First-principles data

* HfNb₂Se₆ in C2/m, monoclinic: rVV10 mean density of states in a window of roughly ±0.2 eV centred on E_F 0.587 states/eV per atom